DFT (r2SCAN) run on MoPt₂Ti (P4/mmm) finished: average volume of titanium atoms by Bader partitioning = 9.2 Å³, average volume of molybdenum atoms by Bader partitioning = 14.4 Å³, average volume of platinum atoms by Bader partitioning = 18.5 Å³
r2SCAN+rVV10 run on C₆H₅ClN₂O₂ (P1̄) finished: average volume of carbon atoms by Bader partitioning = 9.2 Å³, average volume of hydrogen atoms by Bader partitioning = 4.7 Å³, average volume of oxygen atoms by Bader partitioning = 15.4 Å³, average volume of nitrogen atoms by Bader partitioning = 11.5 Å³, average volume of chlorine atoms by Bader partitioning = 29.8 Å³
DFT (r2SCAN) run on CoIrV₂ (P4/mmm) finished: average volume of vanadium atoms by Bader partitioning = 9.6 Å³, average volume of cobalt atoms by Bader partitioning = 12.4 Å³, average volume of iridium atoms by Bader partitioning = 19.3 Å³
r2SCAN+rVV10 run on K8SnP4 (Fd-3m) finished: average volume of potassium atoms by Bader partitioning = 23.7 Å³, average volume of tin atoms by Bader partitioning = 21.3 Å³, average volume of phosphorus atoms by Bader partitioning = 46.1 Å³
DFT (r2SCAN) run on Be₂K₂O₉Si₃ (P2₁/c) finished: average volume of potassium atoms by Bader partitioning = 19.6 Å³, average volume of beryllium atoms by Bader partitioning = 1.4 Å³, average volume of silicon atoms by Bader partitioning = 2.8 Å³, average volume of oxygen atoms by Bader partitioning = 16.9 Å³
r2SCAN+rVV10 run on C₁₅H₁₁AsOS₂ (Cc) finished: average volume of carbon atoms by Bader partitioning = 11.4 Å³, average volume of hydrogen atoms by Bader partitioning = 6.6 Å³, average volume of arsenic atoms by Bader partitioning = 23.3 Å³, average volume of oxygen atoms by Bader partitioning = 13.7 Å³, average volume of sulfur atoms by Bader partitioning = 26.8 Å³
DFT (r2SCAN) run on AuLa₂PdZn₄ (Amm2) finished: average volume of lanthanum atoms by Bader partitioning = 22.0 Å³, average volume of palladium atoms by Bader partitioning = 22.5 Å³, average volume of gold atoms by Bader partitioning = 25.0 Å³, average volume of zinc atoms by Bader partitioning = 17.5 Å³
DFT (r2SCAN) run on Ag₄GaMg₅ (P4/mmm) finished: average volume of magnesium atoms by Bader partitioning = 6.3 Å³, average volume of silver atoms by Bader partitioning = 29.9 Å³, average volume of gallium atoms by Bader partitioning = 30.1 Å³
DFT (r2SCAN) run on LaAlGe (I41md) finished: average volume of lanthanum atoms by Bader partitioning = 23.9 Å³, average volume of aluminum atoms by Bader partitioning = 14.7 Å³, average volume of germanium atoms by Bader partitioning = 32.0 Å³
DFT (r2SCAN) run on La3Pt4Si2 (C2/m) finished: average volume of lanthanum atoms by Bader partitioning = 21.0 Å³, average volume of platinum atoms by Bader partitioning = 26.7 Å³, average volume of silicon atoms by Bader partitioning = 16.1 Å³
DFT (r2SCAN) run on Al₉Mg₂Ni₃ (C2/c) finished: average volume of magnesium atoms by Bader partitioning = 6.0 Å³, average volume of nickel atoms by Bader partitioning = 28.8 Å³, average volume of aluminum atoms by Bader partitioning = 12.2 Å³
r2SCAN+rVV10 run on C₆H₄CsNO₃ (P2₁/c) finished: average volume of cesium atoms by Bader partitioning = 34.5 Å³, average volume of carbon atoms by Bader partitioning = 9.2 Å³, average volume of oxygen atoms by Bader partitioning = 17.7 Å³, average volume of nitrogen atoms by Bader partitioning = 13.6 Å³, average volume of hydrogen atoms by Bader partitioning = 5.2 Å³
DFT (r2SCAN) run on GaLa₂Pd₃Zn₄ (P4̄m2) finished: average volume of lanthanum atoms by Bader partitioning = 22.5 Å³, average volume of palladium atoms by Bader partitioning = 22.6 Å³, average volume of zinc atoms by Bader partitioning = 15.7 Å³, average volume of gallium atoms by Bader partitioning = 18.7 Å³
r2SCAN+U run on Ag₅F₁₂Ni₂ (C2/m) finished: average volume of silver atoms by Bader partitioning = 17.2 Å³, average volume of nickel atoms by Bader partitioning = 8.6 Å³, average volume of fluorine atoms by Bader partitioning = 13.3 Å³
DFT (r2SCAN) run on Y6C3S (P21/m) finished: average volume of yttrium atoms by Bader partitioning = 19.9 Å³, average volume of carbon atoms by Bader partitioning = 21.5 Å³, average volume of sulfur atoms by Bader partitioning = 28.2 Å³
r2SCAN+rVV10 run on Cu₂O₅Ru (P4mm) finished: average volume of copper atoms by Bader partitioning = 13.9 Å³, average volume of ruthenium atoms by Bader partitioning = 11.4 Å³, average volume of oxygen atoms by Bader partitioning = 15.6 Å³